Simulation summary

clean TiN(100), H2 adsorbed on a full inhibitor layer of pyridine (bound by pyridine → C5H4N* + ½ H2; 4.5 per nm²), at a gas pressure of 10 Pa, in a 1.78 nm² simulation cell; transition-state theory on r2SCAN+rVV10 (remark: this method missed its lab check on layers' densities and losses); log10 θ$_{eq}$ of the intact molecule at 250 °C, neglecting reactions -8.9
polar dissociation of an isolated C$_{3}$F$_{6}$ molecule to C$_{2}$F$_{3}$⁻ and CF$_{3}$⁺ by electron impact, parent molecule: hexafluoropropene; CCSD(T)//ωB97X-D3(BJ) (remark: not checked against measurements); thermodynamic threshold energy at 0 K 11.37 eV